At the PBEsol on rescaled r2SCAN geometries level, a freestanding [110]-oriented nanowire, 0.95 nm in diameter, of cubic scandium trialuminide (Al3Sc) in Pm-3m, no. 221 (modeled as a periodic Al18Sc6 cell of 24 atoms) (remark: not checked against measurements) shows a formation energy per atom relative to the parent bulk crystal at 0 K of 0.727 eV per atom and a (E − E_bulk)/A at 0 K (A the nominal surface area) of 1.63 J/m^2. At the r2SCAN level, a free-standing 0.77 nm diameter [100] nanowire of NiSi in Pnma (20 atoms per repeat, as Ni10Si10) (remark: not checked against measurements; partly reconstructed from the ideal cut) shows a formation energy per atom relative to the parent bulk crystal at 0 K of 0.772 eV per atom and a (E − E_bulk)/A at 0 K (A the nominal surface area) of 2.00 J/m^2. At the PBEsol on rescaled r2SCAN geometries level, an isolated 0.45 nm thick (110) slab of cubic titanium(III) nitride (TiN) in Fm-3m, no. 225 (3 monolayers) (remark: not checked against measurements) shows a formation energy per atom relative to the parent bulk crystal at 0 K of 0.815 eV per atom and a (E − E_bulk)/A at 0 K (A the nominal surface area) of 3.13 J/m^2. At the RPBE on rescaled r2SCAN geometries level, a freestanding [2-1-10]-oriented nanowire, 1.53 nm in diameter, of hexagonal osmium (Os) in P63/mmc, no. 194 (periodic cell containing 36 atoms) (remark: not checked against measurements) shows a formation energy per atom relative to the parent bulk crystal at 0 K of 0.763 eV per atom and a (E − E_bulk)/A at 0 K (A the nominal surface area) of 3.28 J/m^2. At the PBEsol on rescaled r2SCAN geometries level, a freestanding [100]-oriented nanowire, 0.55 nm in diameter, of cubic trimolybdenum silicide (Mo3Si) in Pm-3n, no. 223 (modeled as a periodic Mo6Si2 cell of 8 atoms) (remark: not checked against measurements) shows a formation energy per atom relative to the parent bulk crystal at 0 K of 2.013 eV per atom and a (E − E_bulk)/A at 0 K (A the nominal surface area) of 3.08 J/m^2. According to PBEsol on rescaled r2SCAN geometries, a freestanding [111]-oriented nanowire, 0.75 nm in diameter, of cubic columbium (Nb) in Im-3m, no. 229 (periodic cell containing 7 atoms) (remark: not checked against measurements) has a formation energy per atom relative to the parent bulk crystal at 0 K of 1.508 eV per atom and a (E − E_bulk)/A at 0 K (A the nominal surface area) of 2.54 J/m^2. According to RPBE on rescaled r2SCAN geometries, an isolated 1.07 nm thick (100) slab of cubic copper (Cu) in Fm-3m, no. 225 (6 monolayers) (remark: not checked against measurements) has a formation energy per atom relative to the parent bulk crystal at 0 K of 0.171 eV per atom and a (E − E_bulk)/A at 0 K (A the nominal surface area) of 1.22 J/m^2. At the PBEsol on rescaled r2SCAN geometries level, a freestanding [001]-oriented nanowire, 0.76 nm in diameter, of orthorhombic platinum monosilicide (PtSi) in Pnma, no. 62 (modeled as a periodic Pt9Si9 cell of 18 atoms) (remark: not checked against measurements; partly reconstructed from the ideal cut) shows a formation energy per atom relative to the parent bulk crystal at 0 K of 0.913 eV per atom and a (E − E_bulk)/A at 0 K (A the nominal surface area) of 1.86 J/m^2. At the RPBE on rescaled r2SCAN geometries level, a free-standing 0.75 nm thick (111) film of Mo3Al in Pm-3n (11 atomic layers, both faces Al-terminated) (remark: not checked against measurements) shows a per-atom excess energy E_exc vs. bulk (0 K, extra atoms vs. Al metal) of 0.666 eV per atom and a surface energy per nominal area at 0 K (excess atoms referenced to Al metal) of 2.60 J/m^2. At the r2SCAN level, a freestanding [2-1-10]-oriented nanowire, 1.14 nm in diameter, of hexagonal tantalum(III) nitride (TaN) in P-6m2, no. 187 (modeled as a periodic Ta14N14 cell of 28 atoms) (remark: not checked against measurements; magnetic here, unlike the bulk, perhaps spuriously) shows a formation energy per atom relative to the parent bulk crystal at 0 K of 0.799 eV per atom and a (E − E_bulk)/A at 0 K (A the nominal surface area) of 3.40 J/m^2. At the r2SCAN level, a free-standing 0.57 nm diameter [100] nanowire of Mo2N in I41/amd (9 atoms per repeat, as Mo6N3) (remark: not checked against measurements; partly reconstructed from the ideal cut; magnetic here, unlike the bulk, perhaps spuriously) shows a formation energy per atom relative to the parent bulk crystal at 0 K of 1.215 eV per atom and a (E − E_bulk)/A at 0 K (A the nominal surface area) of 2.31 J/m^2. According to RPBE on rescaled r2SCAN geometries, an isolated 0.23 nm thick (110) slab of tetragonal moly disilicide (MoSi2) in I4/mmm, no. 139 (thickness of 1 atomic plane) (remark: not checked against measurements) has a formation energy per atom relative to the parent bulk crystal at 0 K of 1.559 eV per atom and a (E − E_bulk)/A at 0 K (A the nominal surface area) of 2.08 J/m^2. According to RPBE on rescaled r2SCAN geometries, a freestanding [001]-oriented nanowire, 0.56 nm in diameter, of orthorhombic titanium disilicide (TiSi2) in Fddd, no. 70 (axes chosen so that a < b < c, 15-atom Ti5Si10 repeat unit) (remark: not checked against measurements; partly reconstructed from the ideal cut) has a formation energy per atom relative to the parent bulk crystal at 0 K of 0.936 eV per atom and a (E − E_bulk)/A at 0 K (A the nominal surface area) of 1.47 J/m^2. At the PBEsol on rescaled r2SCAN geometries level, a freestanding [110]-oriented nanowire, 0.48 nm in diameter, of tetragonal tungsten silicide (WSi2) in I4/mmm, no. 139 (modeled as a periodic W2Si4 cell of 6 atoms) (remark: not checked against measurements; partly reconstructed from the ideal cut; run without spin, though it may be magnetic) shows a formation energy per atom relative to the parent bulk crystal at 0 K of 1.695 eV per atom and a (E − E_bulk)/A at 0 K (A the nominal surface area) of 2.41 J/m^2. At the PBEsol on rescaled r2SCAN geometries level, a freestanding [100]-oriented nanowire, 1.21 nm in diameter, of cubic cobalt monosilicide (CoSi) in P213, no. 198 (modeled as a periodic Co24Si24 cell of 48 atoms) (remark: not checked against measurements) shows a formation energy per atom relative to the parent bulk crystal at 0 K of 0.554 eV per atom and a (E − E_bulk)/A at 0 K (A the nominal surface area) of 2.55 J/m^2. According to RPBE on rescaled PBEsol geometries, an isolated 2.2 nm thick (111) slab of cubic cobalt metal (Co) in Fm-3m, no. 225 (11 monolayers) (remark: not checked against measurements) has a formation energy per atom relative to the parent bulk crystal at 0 K of 0.114 eV per atom and a (E − E_bulk)/A at 0 K (A the nominal surface area) of 1.84 J/m^2. According to RPBE on rescaled PBEsol geometries, a freestanding [100]-oriented nanowire, 1.48 nm in diameter, of cubic platinum (Pt) in Fm-3m, no. 225 (periodic cell containing 45 atoms) (remark: not checked against measurements) has a formation energy per atom relative to the parent bulk crystal at 0 K of 0.457 eV per atom and a (E − E_bulk)/A at 0 K (A the nominal surface area) of 1.74 J/m^2. At the PBEsol on rescaled r2SCAN geometries level, a free-standing 1.14 nm thick (110) film of NiSi2 in Fm-3m (6 atomic layers) (remark: not checked against measurements) shows a formation energy per atom relative to the parent bulk crystal at 0 K of 0.188 eV per atom and a (E − E_bulk)/A at 0 K (A the nominal surface area) of 1.32 J/m^2. According to RPBE on rescaled r2SCAN geometries, a freestanding [100]-oriented nanowire, 0.44 nm in diameter, of orthorhombic iridium monosilicide (IrSi) in Pnma, no. 62 (modeled as a periodic Ir3Si3 cell of 6 atoms) (remark: not checked against measurements; partly reconstructed from the ideal cut) has a formation energy per atom relative to the parent bulk crystal at 0 K of 1.546 eV per atom and a (E − E_bulk)/A at 0 K (A the nominal surface area) of 1.89 J/m^2. According to PBEsol on rescaled r2SCAN geometries, a freestanding [110]-oriented nanowire, 1.33 nm in diameter, of cubic gold (Au) in Fm-3m, no. 225 (periodic cell containing 23 atoms) (remark: not checked against measurements) has a formation energy per atom relative to the parent bulk crystal at 0 K of 0.367 eV per atom and a (E − E_bulk)/A at 0 K (A the nominal surface area) of 1.13 J/m^2. According to PBEsol on rescaled r2SCAN geometries, a freestanding [10-10]-oriented nanowire, 0.83 nm in diameter, of hexagonal tungsten monocarbide (WC) in P-6m2, no. 187 (modeled as a periodic W13C13 cell of 26 atoms) (remark: not checked against measurements) has a formation energy per atom relative to the parent bulk crystal at 0 K of 1.453 eV per atom and a (E − E_bulk)/A at 0 K (A the nominal surface area) of 4.65 J/m^2. According to r2SCAN, an isolated 2.9 nm thick (100) slab of tetragonal copper dialuminide (CuAl2) in I4/mcm, no. 140 (atomic layers: 29, termination: Al on both faces, as-cut spacing to next Al layer: 1.09 Å) (remark: not checked against measurements) has a per-atom excess energy E_exc vs. bulk (0 K, extra atoms vs. Al metal) of 0.079 eV per atom and a surface energy per nominal area at 0 K (excess atoms referenced to Al metal) of 1.28 J/m^2. According to RPBE on rescaled r2SCAN geometries, a freestanding [111]-oriented nanowire, 0.47 nm in diameter, of cubic metallic silver (Ag) in Fm-3m, no. 225 (periodic cell containing 7 atoms) (remark: not checked against measurements; run without spin, though it may be magnetic) has a formation energy per atom relative to the parent bulk crystal at 0 K of 0.742 eV per atom and a (E − E_bulk)/A at 0 K (A the nominal surface area) of 0.76 J/m^2. At the RPBE on rescaled r2SCAN geometries level, an isolated 0.59 nm thick (001) slab of tetragonal niobium monoarsenide (NbAs) in I41md, no. 109 (Nb-terminated upper face, dissimilar lower face, 4 atomic layers) (remark: not checked against measurements) shows a formation energy per atom relative to the parent bulk crystal at 0 K of 0.659 eV per atom and a (E − E_bulk)/A at 0 K (A the nominal surface area) of 1.73 J/m^2.